{"compound": "La2YAl3O9", "space_group": "Cmmm", "system": "+2.4% biaxial strain in the (001) plane", "method": "DFT (PBE)", "energy relative to the unstrained structure [meV/atom]": 13.03, "average in-plane stress (σ_xx + σ_yy)/2 (tensile > 0) [GPa]": 7.974}